Computed values

Task: estimate the r2SCAN result for monoclinic ordered Zr0.5Ti0.5O2 (space group No. 5) (ε_biax = -1.5% in the (001) plane).
Answer: lowest optical phonon at the zone centre (negative if imaginary) 85.66 cm⁻¹, mean lattice thermal conductivity at 300 K 4.198 W/(m K) and mean lattice thermal conductivity at 300 K with a single isotope of each element 4.206 W/(m K)

Q: What does HSE06 give for orthorhombic niobium phosphide (space group No. 63)?
A: The lowest optical phonon at the zone centre (negative if imaginary) is 96.06 cm⁻¹.

Task: estimate the PBEsol result for monoclinic Cs2BaCaZnSe4 (space group No. 8).
Answer: lowest optical phonon at the zone centre (negative if imaginary) 27.80 cm⁻¹, mean electronic relative permittivity 4.680 and long-wavelength refractive index (mean over directions) 2.163

Q: What does PBEsol give for cubic Mg2HfO4 (space group No. 227)?
A: The lowest optical phonon at the zone centre (negative if imaginary) is 120.6 cm⁻¹, the mean lattice thermal conductivity at 300 K is 17.77 W/(m K) and the mean lattice thermal conductivity at 300 K with a single isotope of each element is 18.02 W/(m K).

Q: What does PBEsol give for cubic NaYRuH6 (space group No. 216) (ε_biax = -0.8% in the (111) plane)?
A: The lowest optical phonon at the zone centre (negative if imaginary) is 173.8 cm⁻¹, the mean electronic relative permittivity is 5.560, the long-wavelength refractive index (mean over directions) is 2.358 and the birefringence (extraordinary less ordinary index) is -0.003.

Task: estimate the PET-OMAD-S (machine-learned potential) result for hexagonal YRuGa (space group No. 187).
Answer: lowest optical phonon at the zone centre (negative if imaginary) 110.0 cm⁻¹

Task: estimate the optB88-vdW result for tetragonal ordered GaTe0.5Se0.5 (space group No. 99).
Answer: lowest optical phonon at the zone centre (negative if imaginary) 49.79 cm⁻¹

Q: What does SevenNet-l3i5 (machine-learned potential) give for orthorhombic Pb2CdS3 (space group No. 71)?
A: The lowest optical phonon at the zone centre (negative if imaginary) is -46.89 cm⁻¹.

Q: What does r2SCAN give for AgInCl4 (space group I-4) (at 3 GPa)?
A: The lowest optical phonon at the zone centre (negative if imaginary) is 33.59 cm⁻¹.

Task: estimate the vdW-DF-cx result for Au2GaAlSe4 (space group I-42m).
Answer: lowest optical phonon at the zone centre (negative if imaginary) -38.46 cm⁻¹

Q: What does r2SCAN give for KAgF6 (space group R-3m) (at 1.5 GPa) (remark: doubtful: two programs disagree under PBEsol)?
A: The lowest optical phonon at the zone centre (negative if imaginary) is -61.72 cm⁻¹.

Task: estimate the r2SCAN result for monoclinic lutetium tantalate (space group No. 13) (+2.4% [010] uniaxial strain).
Answer: lowest optical phonon at the zone centre (negative if imaginary) 64.77 cm⁻¹

Q: What does PBEsol give for wurtzite magnesium selenide (space group No. 186) (ε_biax = +2% in the (0001) plane)?
A: The lowest optical phonon at the zone centre (negative if imaginary) is 58.23 cm⁻¹, the mean electronic relative permittivity is 4.778, the long-wavelength refractive index (mean over directions) is 2.186 and the birefringence (extraordinary less ordinary index) is 0.038.
Measurements on unstrained MgSe (rock salt, Fm-3m) find a refractive index of 2.44 (at 589 nm). Measurements on unstrained MgSe (rock-salt, Fm-3m) find an electronic permittivity of 5.95.

Q: What does r2SCAN give for tetragonal AgAuCdSiS4 (space group No. 82)?
A: The lowest optical phonon at the zone centre (negative if imaginary) is -36.65 cm⁻¹.

Task: estimate the PET-MAD-S 1.6 (machine-learned potential) result for MgCdZn3Se5 (space group R3m).
Answer: lowest optical phonon at the zone centre (negative if imaginary) 28.38 cm⁻¹

Q: What does r2SCAN give for tetragonal zinc titanium nitride (space group No. 122) (+1.12% shear, axes [001] and [100])?
A: The lowest optical phonon at the zone centre (negative if imaginary) is 158.1 cm⁻¹, the mean electronic relative permittivity is 7.405 and the long-wavelength refractive index (mean over directions) is 2.721.

Task: estimate the PBEsol result for trigonal CMo2 (space group No. 164) (biaxially strained by +1.5% in the (10-10) plane, cell otherwise fixed).
Answer: lowest optical phonon at the zone centre (negative if imaginary) 189.8 cm⁻¹

Task: estimate the r2SCAN result for KTlH2Br4 (space group I422).
Answer: lowest optical phonon at the zone centre (negative if imaginary) 29.34 cm⁻¹, mean electronic relative permittivity 3.435, long-wavelength refractive index (mean over directions) 1.853 and birefringence (extraordinary less ordinary index) -0.164

Task: estimate the r2SCAN result for ScInN2 (space group Pmmn) (at 4 GPa).
Answer: lowest optical phonon at the zone centre (negative if imaginary) 122.1 cm⁻¹, mean lattice thermal conductivity at 300 K 15.68 W/(m K) and mean lattice thermal conductivity at 300 K with a single isotope of each element 15.69 W/(m K)

Q: What does PBEsol give for Cd6S4SeTe (space group P3m1)?
A: The lowest optical phonon at the zone centre (negative if imaginary) is 20.08 cm⁻¹, the mean lattice thermal conductivity at 300 K is 3.695 W/(m K), the lattice thermal conductivity across the c axis at 300 K is 4.173 W/(m K) and the mean lattice thermal conductivity at 300 K with a single isotope of each element is 3.773 W/(m K).

Task: estimate the Stillinger-Weber (force field) result for rhombohedral ordered HgS0.6Te0.4 (space group No. 160).
Answer: lowest optical phonon at the zone centre (negative if imaginary) 25.49 cm⁻¹

Q: What does LDA give for trigonal BaAg2S2 (space group No. 164)?
A: The lowest optical phonon at the zone centre (negative if imaginary) is 52.32 cm⁻¹.

Q: What does PBEsol give for orthorhombic CaHg2Cd2S5 (space group No. 44)?
A: The lowest optical phonon at the zone centre (negative if imaginary) is 20.91 cm⁻¹.

Q: What does MACE-MPA-0 (machine-learned potential) give for rhombohedral HfNb3O6 (space group No. 148)?
A: The lowest optical phonon at the zone centre (negative if imaginary) is 91.29 cm⁻¹.